Task: estimate the ωB97X-D3(BJ) result for the transition state of the gas-phase ligand exchange Cu(P(CH3)3)(acac) + AlCl3 → Cu(P(CH3)3)Cl + Al(acac)Cl2 (singlet path; acac: acetylacetonate).
Answer: breaking copper–oxygen bond distance 2.09 Å, MBO(Cu–O) for the breaking bond 0.25, breaking aluminum–chlorine bond distance 2.24 Å, MBO(Al–Cl) for the breaking bond 0.75, bond-forming Cu···Cl distance 2.27 Å and Mayer bond order of the forming Cu-Cl bond 0.55

Q: What does ωB97X-D3(BJ) give for gaseous Cu(dmae)2⁺ (singlet, cation of: bis(2-dimethylaminoethoxo)copper)?
A: The center-to-ligand Cu-O separation is 1.790 Å, the center-to-ligand Cu-N separation is 1.929 Å, the N–Cu–N angle is 177 deg, the smallest N–Cu–O bond angle is 89 deg, the maximum N–Cu–O valence angle is 91 deg and the O–Cu–O angle is 179 deg.

Q: What does ωB97X-D3(BJ) give for the gas-phase reaction Cu(acac)2 + BCl3 → Cu(acac)Cl + BCl2OC(CH3)(CHC(CH3)(O)) (acac: acetylacetonate)?
A: The reacting Cu-O bond length in reactant 1 is 1.92 Å, the Mayer bond order of the first reactant's reacting copper–oxygen bond is 1.16, the Cu Hirshfeld charge (first reactant) is 0.65 e, the length of the reacting B–Cl bond in the second reactant is 1.74 Å, the BO_Mayer(B–Cl) of the reacting bond in reactant 2 is 1.33 and the Hirshfeld charge of the boron atom in the second reactant is 0.16 e.